First-principles data

Q: What does DFT (r2SCAN) give for a Sn-for-Sb substitution (SnSb) (4-fold site) in La2IrNi4Sb3 (space group P-4m2) (16.7% Sn substitution)?
A: The DOS within ~0.4 eV of E_F is 0.875 states/eV per atom.

Task: estimate the DFT (PBEsol) result for LaTi7Ni4 (space group Cm) (small pair separation) (remark: doubtful: it relaxed to a cell whose proportions differ from the given one's by over 8%).
Answer: DOS within ~0.4 eV of E_F 1.291 states/eV per atom and energy change ΔE on forming the pair from isolated defects -0.469 eV